DFT results

Q: What does r²SCAN give for interstitially incorporated Li at the SiO$_2$/Si(001) boundary, graded interface structure (0.42×10¹⁴ per cm²) (remark: includes band bending; an idealized interface; this method failed its lab check)?
A: The dopant-induced potential step at the SiO$_2$/Si interface (positive when SiO$_2$ bands rise relative to Si) is -0.83 eV.